Relaxed structures from a DFT study of O on C's site at the Si core of the Frank partial of vacancy type in SiC (P63mc)

They can include metastable forms and reference structures, such as a clean host or a free molecule. Learned potentials proposed many of the starting structures, and made any amorphous part.

The defect in the dipole's cell (C359OSi360, charge -1, net moment 1 μB), relaxed in r2SCAN:
720
Lattice="15.9459 -19.0004 0.0069 16.0182 19.0004 0.1043 0 0 12.3107" pbc="T T T"
C 14.193 -6.49 0.045
C 19.477 -6.549 0.057
Si 15.979 -5.93 0.058
C 16.025 -4.061 0.086
C 21.238 -4.008 0.065
C 10.706 -3.71 0.062
Si 17.789 -3.437 0.084
Si 12.546 -3.337 0.092
C 17.862 -1.566 0.111
Si 16.126 -0.935 0.132
Si 21.316 -0.92 0.079
C 8.987 2.866 0.116
C 14.29 3.412 0.147
C 19.49 3.416 0.131
Si 10.732 3.75 0.146
Si 21.256 3.963 0.127
Si 16.031 4.056 0.133
C 10.689 5.609 0.11
Si 7.12 5.751 0.064
C 21.28 5.832 0.106
C 16.01 5.931 0.112
Si 12.458 6.38 0.111
Si 17.773 6.566 0.105
C 7.13 7.659 0.061
C 12.468 8.259 0.092
C 17.769 8.461 0.088
Si 10.661 8.691 0.083
Si 15.993 9.078 0.088
C 10.663 10.573 0.064
C 12.686 -1.511 0.169
Si 10.977 -0.869 0.223
C 16.114 0.93 0.156
C 21.255 0.909 0.205
Si 19.53 1.543 0.168
Si 14.383 1.551 0.183
C 11.038 0.919 0.281
Si 9.22 1.025 0.391
Si 6.355 0.229 1.226
C 7.997 -3.322 1.409
Si 4.458 -2.308 1.428
Si 24.132 -0.852 1.411
C 4.494 -0.358 1.357
C 16.789 -16.752 1.49
C 18.622 -14.199 1.526
C 13.237 -14.041 1.523
Si 15.035 -13.489 1.526
Si 20.41 -13.515 1.549
C 15.044 -11.571 1.547
C 9.732 -11.113 1.53
Si 13.286 -10.828 1.542
C 7.945 -8.397 1.509
Si 11.513 -8.153 1.543
C 6.165 -5.68 1.483
Si 7.969 -5.23 1.467
C 2.63 -2.904 1.459
Si 25.464 -2.828 1.548
Si 0.795 0.324 1.452
C 6.351 2.286 1.482
Si 2.668 2.879 1.481
C 20.404 -11.585 1.572
Si 18.61 -10.994 1.561
C 18.599 -9.095 1.576
C 13.266 -8.934 1.555
C 23.926 -8.738 1.595
Si 16.83 -8.456 1.573
Si 22.123 -8.29 1.587
C 16.842 -6.568 1.594
C 22.125 -6.418 1.593
C 11.517 -6.269 1.557
Si 18.608 -5.934 1.598
Si 13.337 -5.834 1.586
Si 23.873 -5.665 1.585
C 18.64 -4.064 1.618
C 13.394 -3.984 1.626
C 23.857 -3.833 1.571
Si 15.179 -3.418 1.631
Si 20.392 -3.402 1.611
Si 9.815 -3.013 1.605
C 29.111 -2.926 1.593
C 20.477 -1.546 1.635
C 30.902 -0.304 1.585
C 27.377 2.512 1.62
Si 29.198 3.027 1.612
Si 8.038 3.311 1.629
Si 23.893 3.747 1.619
C 8.031 5.222 1.615
C 23.94 5.611 1.616
C 18.641 5.928 1.646
Si 25.755 5.982 1.626
Si 9.778 6.104 1.641
Si 15.126 6.538 1.648
Si 20.421 6.493 1.639
C 9.798 7.989 1.624
Si 7.984 8.384 1.601
C 15.122 8.426 1.63
C 20.419 8.381 1.624
Si 23.996 8.709 1.621
Si 13.328 8.949 1.628
Si 18.658 9.071 1.624
C 13.317 10.85 1.61
C 18.643 10.972 1.61
Si 11.508 11.317 1.601
Si 22.203 11.407 1.608
Si 16.86 11.632 1.608
C 11.493 13.235 1.589
C 16.843 13.555 1.594
Si 13.217 14.097 1.592
Si 18.64 14.171 1.586
Si 14.973 16.756 1.581
C 15.27 -1.554 1.671
Si 13.545 -0.915 1.704
Si 18.721 -0.937 1.654
Si 27.262 0.563 1.684
C 13.56 0.928 1.734
C 18.669 0.924 1.691
Si 16.945 1.561 1.693
C 11.676 3.324 1.696
C 22.113 3.313 1.666
C 16.89 3.439 1.674
Si 13.408 3.993 1.683
Si 18.642 4.05 1.666
C 13.37 5.845 1.654
C 9.947 -1.18 1.792
Si 22.209 1.447 1.785
Si 11.824 1.509 1.793
C 8.761 -0.07 2.041
O 25.558 0.448 2.011
C 7.282 -0.563 2.611
Si 7.18 -2.514 2.904
Si 3.569 0.305 2.931
C 14.057 -16.688 3.042
Si 15.883 -16.095 3.037
Si 8.847 -7.857 3.047
C 8.831 -5.955 3.024
Si 5.313 -4.952 3.015
C 5.346 -3.006 2.977
C 1.725 -0.325 2.978
C 3.591 2.238 3.01
Si 5.407 2.91 3.03
C 15.921 -14.17 3.061
Si 17.718 -13.554 3.069
Si 12.39 -13.297 3.066
C 17.721 -11.635 3.094
C 12.39 -11.384 3.08
Si 15.945 -10.969 3.09
Si 21.267 -10.877 3.117
Si 10.638 -10.578 3.071
C 15.936 -9.074 3.106
C 21.255 -8.988 3.12
C 10.601 -8.683 3.076
Si 14.178 -8.368 3.101
Si 19.476 -8.428 3.118
Si 24.797 -8.019 3.131
C 14.194 -6.49 3.122
C 19.484 -6.54 3.133
C 24.798 -6.144 3.123
Si 15.98 -5.929 3.135
Si 21.242 -5.848 3.133
Si 10.659 -5.575 3.095
Si 26.508 -5.217 3.119
C 21.262 -3.981 3.142
C 10.706 -3.71 3.14
Si 23.003 -3.262 3.103
C 26.468 -3.266 3.101
Si 28.165 -2.316 3.132
C 23.175 -1.355 3.073
Si 29.992 0.359 3.141
C 5.387 4.874 3.08
Si 7.12 5.752 3.141
C 7.129 7.66 3.138
C 10.661 10.577 3.139
C 21.306 10.839 3.149
C 15.975 10.983 3.15
Si 14.175 11.559 3.146
Si 19.54 11.581 3.146
C 14.149 13.499 3.132
C 19.529 13.503 3.128
Si 15.93 14.189 3.13
C 15.907 16.118 3.118
Si 17.73 16.75 3.102
C 16.026 -4.06 3.164
Si 17.792 -3.437 3.163
Si 12.546 -3.337 3.17
C 17.864 -1.566 3.192
C 12.686 -1.511 3.246
Si 16.127 -0.934 3.21
Si 21.347 -0.904 3.177
C 28.124 -0.258 3.158
C 16.111 0.93 3.236
Si 24.452 1.276 3.218
Si 19.522 1.544 3.228
C 8.987 2.867 3.193
C 24.736 3.091 3.156
Si 26.561 3.328 3.169
C 14.289 3.412 3.225
C 19.491 3.417 3.203
Si 10.732 3.75 3.223
Si 21.26 3.959 3.199
Si 16.03 4.057 3.211
C 26.616 5.248 3.166
C 10.688 5.61 3.187
C 21.282 5.83 3.174
C 16.009 5.932 3.189
Si 23.081 6.306 3.158
Si 12.457 6.381 3.189
Si 17.773 6.567 3.182
C 23.08 8.188 3.158
C 12.467 8.261 3.17
C 17.768 8.461 3.166
Si 10.659 8.694 3.16
Si 21.325 8.944 3.16
Si 15.993 9.079 3.166
Si 10.977 -0.869 3.301
C 21.235 0.913 3.263
Si 14.382 1.551 3.263
C 11.038 0.92 3.359
Si 9.22 1.025 3.469
Si 6.355 0.229 4.304
C 4.494 -0.358 4.435
Si 7.969 -5.229 4.545
C 7.997 -3.321 4.487
C 2.63 -2.903 4.537
Si 4.458 -2.308 4.506
Si 0.801 0.324 4.533
C 16.793 -16.751 4.569
C 18.623 -14.198 4.604
C 13.244 -14.034 4.6
Si 15.039 -13.486 4.605
Si 20.41 -13.514 4.626
C 15.047 -11.568 4.625
C 20.405 -11.584 4.648
C 9.735 -11.103 4.608
Si 18.611 -10.993 4.638
Si 13.29 -10.822 4.622
C 13.267 -8.93 4.634
C 7.945 -8.394 4.586
Si 11.513 -8.151 4.621
C 11.517 -6.268 4.635
C 6.164 -5.679 4.561
Si 24.218 -1.055 4.647
C 6.351 2.287 4.559
Si 2.67 2.879 4.559
C 18.6 -9.093 4.652
C 23.926 -8.737 4.669
Si 16.83 -8.455 4.65
Si 22.12 -8.294 4.663
C 16.843 -6.567 4.671
C 22.118 -6.427 4.67
Si 18.611 -5.933 4.675
Si 13.337 -5.833 4.664
Si 23.862 -5.684 4.661
C 18.646 -4.063 4.695
C 13.394 -3.984 4.704
C 23.839 -3.863 4.652
Si 15.179 -3.418 4.708
Si 20.399 -3.399 4.689
Si 9.815 -3.013 4.683
Si 25.485 -2.933 4.662
C 29.115 -2.928 4.669
C 15.27 -1.554 4.749
C 20.486 -1.545 4.714
Si 18.728 -0.935 4.73
C 30.92 -0.304 4.667
C 25.316 0.464 4.682
Si 27.214 0.534 4.692
C 27.389 2.525 4.695
Si 29.201 3.029 4.692
Si 8.038 3.311 4.707
C 22.103 3.349 4.737
C 16.892 3.439 4.75
Si 23.889 3.785 4.702
Si 18.644 4.049 4.74
C 8.031 5.222 4.692
C 23.941 5.639 4.696
C 13.37 5.845 4.731
C 18.642 5.928 4.722
Si 25.76 5.997 4.705
Si 9.778 6.104 4.718
Si 15.126 6.539 4.725
Si 20.422 6.492 4.713
C 9.798 7.989 4.701
Si 7.984 8.384 4.678
C 15.121 8.427 4.708
C 20.42 8.381 4.7
Si 23.996 8.712 4.698
Si 13.328 8.95 4.705
Si 18.659 9.071 4.701
C 13.316 10.852 4.686
C 18.643 10.972 4.687
Si 11.507 11.32 4.673
Si 22.203 11.408 4.685
Si 16.86 11.632 4.686
C 11.489 13.243 4.654
C 16.843 13.555 4.672
Si 13.217 14.098 4.668
Si 18.64 14.171 4.664
Si 14.978 16.757 4.659
Si 13.545 -0.915 4.782
C 13.56 0.927 4.813
C 18.677 0.926 4.765
Si 22.199 1.481 4.801
Si 16.949 1.561 4.77
C 11.676 3.324 4.773
Si 13.408 3.993 4.76
C 9.946 -1.18 4.87
Si 11.823 1.509 4.872
C 8.761 -0.07 5.119
C 7.281 -0.563 5.689
Si 7.18 -2.514 5.982
Si 3.569 0.305 6.011
C 14.056 -16.691 6.119
Si 15.882 -16.097 6.115
C 15.921 -14.171 6.139
Si 17.718 -13.554 6.147
Si 12.388 -13.297 6.142
Si 10.639 -10.574 6.149
Si 8.846 -7.857 6.125
C 8.831 -5.955 6.102
Si 5.313 -4.952 6.093
C 5.346 -3.006 6.055
C 1.727 -0.325 6.059
C 3.591 2.238 6.088
Si 5.407 2.91 6.108
C 17.721 -11.635 6.171
C 12.389 -11.383 6.157
Si 15.946 -10.968 6.168
Si 21.267 -10.88 6.195
C 15.937 -9.073 6.184
C 21.254 -8.992 6.198
C 10.601 -8.681 6.155
Si 14.178 -8.367 6.179
Si 19.474 -8.431 6.196
Si 24.798 -8.027 6.208
C 14.194 -6.489 6.2
C 19.48 -6.545 6.212
C 24.799 -6.156 6.198
Si 15.981 -5.929 6.213
Si 21.236 -5.859 6.212
Si 10.659 -5.575 6.173
Si 26.518 -5.244 6.205
C 16.027 -4.06 6.241
C 21.251 -3.998 6.224
C 10.706 -3.71 6.218
Si 17.793 -3.436 6.239
Si 12.546 -3.337 6.247
Si 22.988 -3.303 6.199
C 26.491 -3.317 6.2
Si 28.165 -2.324 6.209
C 23.146 -1.415 6.187
C 28.104 -0.27 6.211
Si 29.979 0.355 6.208
Si 24.466 1.26 6.166
C 24.716 3.099 6.229
Si 26.55 3.321 6.234
C 5.386 4.874 6.158
C 26.612 5.249 6.242
Si 7.12 5.751 6.219
Si 23.079 6.317 6.238
C 7.13 7.659 6.215
C 23.079 8.196 6.237
C 12.468 8.26 6.248
C 17.769 8.462 6.243
Si 10.661 8.692 6.237
Si 21.324 8.946 6.237
Si 15.993 9.079 6.243
C 10.663 10.575 6.215
C 21.305 10.84 6.226
C 15.974 10.983 6.227
Si 14.174 11.558 6.223
Si 19.54 11.581 6.224
C 14.147 13.498 6.21
C 19.529 13.504 6.206
Si 15.929 14.188 6.209
C 15.907 16.117 6.198
Si 17.73 16.75 6.181
C 17.865 -1.565 6.266
C 12.685 -1.511 6.324
Si 16.128 -0.935 6.286
Si 21.349 -0.901 6.255
C 16.115 0.93 6.313
C 21.255 0.918 6.327
Si 19.535 1.544 6.303
Si 14.384 1.551 6.34
C 8.987 2.867 6.271
C 14.29 3.412 6.302
C 19.491 3.418 6.279
Si 10.732 3.75 6.301
Si 21.257 3.968 6.272
Si 16.031 4.056 6.287
C 10.689 5.609 6.265
C 21.28 5.839 6.255
C 16.01 5.931 6.266
Si 12.458 6.38 6.266
Si 17.774 6.567 6.259
Si 10.976 -0.869 6.378
C 11.038 0.919 6.437
Si 9.22 1.025 6.547
Si 6.355 0.229 7.383
C 4.494 -0.358 7.514
C 16.79 -16.753 7.647
C 6.164 -5.68 7.639
Si 7.969 -5.23 7.623
C 7.997 -3.322 7.565
C 2.629 -2.903 7.616
Si 4.457 -2.308 7.584
Si 0.794 0.323 7.611
C 6.35 2.287 7.637
Si 2.668 2.878 7.637
C 18.622 -14.199 7.682
C 13.241 -14.038 7.677
Si 15.036 -13.488 7.682
Si 20.409 -13.516 7.704
C 15.046 -11.57 7.703
C 20.404 -11.586 7.726
C 9.734 -11.103 7.685
Si 18.61 -10.995 7.716
Si 13.288 -10.824 7.7
C 18.599 -9.096 7.73
C 13.266 -8.932 7.713
C 23.926 -8.742 7.747
Si 16.83 -8.457 7.729
C 7.945 -8.394 7.665
Si 22.119 -8.302 7.741
Si 11.513 -8.152 7.7
C 16.842 -6.568 7.749
C 22.117 -6.436 7.749
C 11.517 -6.268 7.713
Si 13.337 -5.834 7.742
Si 23.865 -5.705 7.741
C 23.842 -3.891 7.736
Si 25.487 -2.96 7.741
C 29.114 -2.932 7.749
Si 24.22 -1.082 7.712
C 30.907 -0.306 7.743
C 25.324 0.441 7.666
Si 27.21 0.521 7.736
C 11.495 13.224 7.739
Si 13.217 14.094 7.747
Si 18.639 14.171 7.742
Si 14.975 16.756 7.737
Si 18.608 -5.935 7.754
C 18.641 -4.065 7.773
C 13.394 -3.984 7.781
Si 15.178 -3.418 7.785
Si 20.392 -3.401 7.766
Si 9.815 -3.013 7.76
C 15.269 -1.554 7.824
C 20.478 -1.545 7.788
Si 18.724 -0.936 7.806
C 18.683 0.927 7.841
Si 16.953 1.561 7.847
C 27.381 2.519 7.766
Si 29.194 3.025 7.765
Si 8.038 3.311 7.785
C 22.099 3.348 7.813
C 16.891 3.439 7.827
Si 23.883 3.788 7.768
Si 13.409 3.992 7.838
Si 18.642 4.05 7.816
C 8.031 5.222 7.77
C 23.938 5.641 7.774
C 13.371 5.844 7.808
C 18.642 5.928 7.8
Si 25.758 5.996 7.781
Si 9.779 6.103 7.796
Si 15.127 6.537 7.803
Si 20.42 6.498 7.79
C 9.799 7.988 7.779
Si 7.984 8.381 7.755
C 15.124 8.425 7.785
C 20.419 8.384 7.778
Si 23.996 8.713 7.777
Si 13.33 8.947 7.783
Si 18.658 9.072 7.779
C 13.319 10.847 7.765
C 18.642 10.973 7.765
Si 11.51 11.309 7.754
Si 22.203 11.407 7.763
Si 16.859 11.632 7.764
C 16.841 13.555 7.75
C 9.946 -1.18 7.948
Si 13.545 -0.915 7.859
C 13.561 0.927 7.891
Si 11.824 1.508 7.949
Si 22.216 1.483 7.873
C 11.677 3.324 7.851
C 8.761 -0.07 8.197
C 7.282 -0.563 8.767
C 5.346 -3.006 9.132
Si 7.18 -2.514 9.059
C 1.72 -0.326 9.137
Si 3.566 0.305 9.089
Si 24.495 1.244 9.129
C 14.047 -16.694 9.196
Si 15.876 -16.099 9.192
C 15.918 -14.174 9.217
Si 17.715 -13.556 9.225
Si 12.383 -13.304 9.218
C 17.72 -11.637 9.249
C 12.387 -11.388 9.234
Si 15.944 -10.971 9.246
Si 10.637 -10.579 9.228
C 10.6 -8.684 9.234
Si 8.846 -7.857 9.204
C 8.831 -5.956 9.18
Si 5.313 -4.953 9.171
C 23.137 -1.434 9.244
C 3.59 2.237 9.166
Si 5.406 2.909 9.186
C 5.386 4.873 9.236
Si 21.267 -10.882 9.273
C 15.936 -9.075 9.262
C 21.253 -8.996 9.276
Si 14.177 -8.369 9.258
Si 19.473 -8.434 9.274
Si 24.8 -8.036 9.288
C 14.193 -6.491 9.279
C 19.478 -6.548 9.29
C 24.802 -6.17 9.279
Si 15.979 -5.93 9.291
Si 21.233 -5.865 9.289
Si 10.659 -5.576 9.251
Si 26.52 -5.257 9.285
C 16.024 -4.061 9.319
C 21.245 -4.003 9.299
C 10.706 -3.71 9.295
Si 17.788 -3.437 9.316
Si 12.546 -3.337 9.325
Si 22.984 -3.321 9.272
C 26.491 -3.331 9.278
Si 28.159 -2.327 9.286
C 17.857 -1.565 9.341
Si 21.344 -0.913 9.327
C 28.08 -0.274 9.29
Si 29.962 0.352 9.284
C 8.987 2.866 9.349
C 24.706 3.081 9.295
Si 26.544 3.312 9.306
Si 21.248 3.976 9.342
C 26.607 5.24 9.318
C 10.689 5.609 9.343
Si 7.12 5.751 9.297
C 21.277 5.842 9.331
C 16.011 5.931 9.345
Si 23.079 6.312 9.317
Si 12.459 6.379 9.344
Si 17.774 6.566 9.337
C 7.13 7.658 9.293
C 23.08 8.192 9.316
C 12.47 8.257 9.325
C 17.77 8.461 9.321
Si 10.662 8.688 9.316
Si 21.324 8.944 9.316
Si 15.994 9.078 9.321
C 10.666 10.569 9.296
C 21.305 10.839 9.305
C 15.975 10.982 9.306
Si 14.174 11.557 9.302
Si 19.54 11.581 9.302
C 14.147 13.498 9.29
C 19.529 13.503 9.284
Si 15.928 14.188 9.287
C 15.904 16.118 9.277
Si 17.728 16.749 9.26
C 12.686 -1.511 9.401
Si 16.124 -0.934 9.363
C 16.117 0.931 9.391
C 21.262 0.912 9.4
Si 19.534 1.545 9.379
Si 14.385 1.551 9.418
C 14.291 3.412 9.38
C 19.487 3.418 9.356
Si 10.732 3.749 9.379
Si 16.033 4.056 9.366
Si 10.977 -0.869 9.456
C 11.038 0.919 9.514
Si 9.22 1.025 9.624
Si 6.355 0.229 10.46
C 7.997 -3.322 10.643
C 4.494 -0.359 10.59
C 16.786 -16.754 10.724
C 7.945 -8.396 10.743
C 6.165 -5.68 10.716
Si 7.969 -5.23 10.701
C 2.629 -2.904 10.693
Si 4.457 -2.308 10.662
Si 0.788 0.323 10.69
C 25.271 0.418 10.691
C 6.35 2.286 10.715
Si 2.667 2.877 10.714
C 18.621 -14.2 10.76
C 13.234 -14.046 10.755
Si 15.031 -13.492 10.76
Si 20.409 -13.516 10.782
C 15.043 -11.573 10.781
C 20.404 -11.586 10.805
C 9.732 -11.114 10.764
Si 18.61 -10.995 10.794
Si 13.284 -10.83 10.778
C 18.598 -9.097 10.808
C 13.265 -8.936 10.791
C 23.926 -8.742 10.828
Si 16.829 -8.458 10.806
Si 22.118 -8.303 10.819
Si 11.513 -8.153 10.777
C 16.841 -6.569 10.826
C 22.115 -6.439 10.826
C 11.517 -6.27 10.791
Si 18.606 -5.937 10.831
Si 13.337 -5.834 10.82
Si 23.864 -5.713 10.818
C 18.636 -4.067 10.85
C 23.837 -3.904 10.809
Si 20.386 -3.405 10.842
Si 9.815 -3.013 10.838
Si 25.485 -2.978 10.813
C 29.108 -2.927 10.83
Si 24.195 -1.128 10.759
C 30.888 -0.306 10.824
Si 27.167 0.522 10.812
C 27.366 2.504 10.841
Si 29.184 3.017 10.841
Si 23.873 3.759 10.844
C 8.031 5.222 10.848
Si 7.985 8.381 10.835
C 13.319 10.847 10.843
C 18.643 10.972 10.843
Si 11.509 11.31 10.835
Si 22.203 11.407 10.841
Si 16.859 11.632 10.842
C 11.492 13.226 10.824
C 16.842 13.555 10.828
Si 13.214 14.095 10.827
Si 18.639 14.17 10.82
Si 14.969 16.755 10.817
C 13.393 -3.985 10.859
Si 15.178 -3.418 10.863
C 15.269 -1.554 10.903
C 20.458 -1.549 10.853
Si 13.545 -0.915 10.937
Si 18.714 -0.936 10.879
C 18.689 0.929 10.923
Si 16.955 1.561 10.927
Si 8.038 3.311 10.862
C 11.676 3.324 10.929
C 16.893 3.439 10.907
C 22.076 3.358 10.886
Si 13.409 3.992 10.916
Si 18.645 4.048 10.898
C 23.935 5.618 10.853
C 13.371 5.844 10.887
C 18.643 5.926 10.879
Si 25.753 5.98 10.859
Si 9.779 6.103 10.874
Si 15.127 6.537 10.881
Si 20.421 6.492 10.872
C 9.799 7.987 10.857
C 15.123 8.425 10.863
C 20.42 8.38 10.858
Si 23.995 8.709 10.855
Si 13.33 8.947 10.861
Si 18.659 9.07 10.858
C 9.947 -1.18 11.025
C 13.561 0.927 10.967
Si 11.824 1.508 11.026
Si 22.118 1.504 10.967
C 8.761 -0.07 11.274
C 7.282 -0.563 11.844
Si 24.228 1.199 12.042
Si 7.18 -2.514 12.137
Si 5.313 -4.953 12.248
C 5.346 -3.007 12.21
C 1.723 -0.326 12.211
Si 3.568 0.305 12.164
C 3.59 2.237 12.243
C 14.045 -16.692 12.274
Si 15.877 -16.099 12.269
C 15.917 -14.174 12.294
Si 17.716 -13.556 12.302
Si 12.373 -13.317 12.297
C 17.72 -11.637 12.327
C 12.38 -11.397 12.313
Si 15.943 -10.971 12.323
Si 10.635 -10.581 12.304
C 15.936 -9.076 12.34
C 10.6 -8.686 12.31
Si 14.178 -8.369 12.334
Si 8.847 -7.858 12.281
C 8.831 -5.956 12.257
Si 10.659 -5.576 12.329
Si 22.971 -3.319 12.34
C 23.078 -1.466 12.274
Si 5.406 2.909 12.263
C 5.386 4.873 12.314
Si 17.729 16.749 12.336
Si 21.267 -10.879 12.352
C 21.254 -8.991 12.356
Si 19.473 -8.433 12.352
Si 24.798 -8.027 12.37
C 24.799 -6.157 12.363
Si 21.231 -5.864 12.366
Si 26.514 -5.242 12.369
C 26.482 -3.315 12.358
Si 28.146 -2.329 12.368
C 28.01 -0.263 12.396
Si 29.956 0.36 12.371
C 24.683 2.998 12.38
Si 26.523 3.271 12.382
C 26.593 5.209 12.398
Si 23.081 6.303 12.396
C 23.08 8.186 12.393
Si 21.325 8.943 12.394
C 21.306 10.838 12.382
C 15.975 10.982 12.383
Si 14.175 11.558 12.379
Si 19.54 11.58 12.379
C 14.148 13.498 12.367
C 19.529 13.503 12.362
Si 15.929 14.188 12.364
C 15.905 16.117 12.353
